| Compound | Space group | Theory | Hyperbolic window width [eV] | Mean imaginary part of the interband dielectric function from 800 to 2500 nm |
|---|---|---|---|---|
| In$_{6}$Mg$_{5}$ | P-1 | DFT-r2SCAN | 0.00 | 31 |
| MnCo$_{3}$N$_{4}$ | I-42m | DFT-r2SCAN | 0.00 | 50 |
| La2NiRh3Sn4 | P-4m2 | DFT-r2SCAN | 0.00 | 32 |
| AlIn$_{5}$Y$_{6}$ | Cmmm | DFT-r2SCAN | 0.00 | 29 |
| Al$_{3}$Au$_{2}$Mg$_{2}$ | C2/m | DFT-r2SCAN | 0.00 | 37 |
| Zn$_{4}$Ag$_{4}$Ba | I4/m | DFT-r2SCAN | 0.00 | 48 |
| Pt$_{3}$RhCa$_{2}$Si$_{4}$ | P-4m2 | DFT-r2SCAN | 0.21 | 43 |
| Al$_{2}$Cu$_{3}$Ca | Cmcm | DFT-r2SCAN | 0.00 | 38 |